compound & case & method & remark & result \\
\hline
a 6-atom Fe cluster on monolayer MoSe2 & unreacted with the surface & PBEsol & the same calculation in r2SCAN+rVV10 missed its lab check; rests on an intact structure that is metastable against reacting with the surface; the flat form isn't level & flat-lying to heaped or upright conversion energy -1.79 eV \\
MFM capacitor at V = 0 (film: Pca21 HfO$_2$ (111), both electrodes: Ru (0001)) & 6 cation planes thick, hcp Ru strained to fit the film, abrupt single-domain model, polarization counted from cubic fluorite, with 1 O removed for each outermost cation at its top interface, polarized toward the top interface & TASK on r2SCAN+rVV10 geometries & not checked against measurements & ΔΦ$_{Bn}$ (top interface, vs. stoichiometric interface) -0.88 eV \\
the gas-phase ion-pair formation e⁻ + Ge(dmae)2 → Ge(dmae)⁺ + dmae⁻ + e⁻ & dmae: 2-dimethylaminoethoxo & PBE0-D3(BJ)//ωB97X-D3(BJ) & not checked against measurements & 0 K thermochemical limit for the reaction 7.60 eV \\
amorphous MgSiO$_3$ with one added Zn atom & E$_F$ − E$_{VBM}$ = E$_g$/2 & HSE06 on r2SCAN geometries & not checked against measurements; a learned potential made the glass & equilibrium charge state 2 e \\
entrance-channel complex of the gas-phase WH$_2$Br$_3$ + AlH$_3$ → WH$_3$Br$_2$ + AlH$_2$Br exchange reaction & doublet state & ωB97X-D3(BJ) & - & Al–Br separation for the bond created by the reaction 3.47 Å; bond order (Mayer) of the Al–Br bond formed on going from reactants to products 0.00 \\
uncovered (0001) face of ruthenium & band of the bend of CH bonded to two C and Co (the 2nd highest in wavenumber of 6 such; one mode per cell) at the reacting site after the step CoCp(CO)2 → Co(C5H5)(CO)* + CO*, lateral cell size 1.0 nm² & PBEsol & such values missed their lab check in r2SCAN+rVV10; the product may have lower forms & harmonic frequency ω 1219 cm⁻¹ \\
vitreous In$_2$O$_3$ & reaction In-O + HCl → In-Cl + H-O of one molecule with one In-O bond, for one 2.33 Å bond chosen for a low-energy transition state, attacked In bonded to 6 O, leaving O bonded to 4 In at 105°, 120° and 134° to that bond & r2SCAN+rVV10 & this method missed its lab check on reaction energies; a learned potential made the glass; other bonds change too; the search is unsure in glasses with a metal; the molecule falls apart with no barrier; includes a lasting rearrangement of the glass & Δ$_r$G at 25 °C and gas partial pressures of 1 bar each 0.51 eV; Δ$_r$G at 400 °C and gas partial pressures of 1 bar each 1.13 eV; Δ$_r$G at 900 °C and gas partial pressures of 1 bar each 1.94 eV \\
low-cristobalite SiO$_2$(101) covered with OCH$_3$ at an areal density of 4.9 nm⁻² & C atom (in C2H6Al; bonded to 3 H and Al; one of 2 alike) of reacted AlMe3 (split into C2H6Al (on O) and C2H6 (with CH3 from the slab, with no bond to the surface)), surface coverage 0.61 nm⁻² & PBEsol ΔSCF on r2SCAN+rVV10 geometries & its lab check passed, but had no case like this; other products may be lower & BE(C 1s) relative to E$_{vac}$ of the surface prior to adsorption (single-line experimental calibration) 287.70 eV \\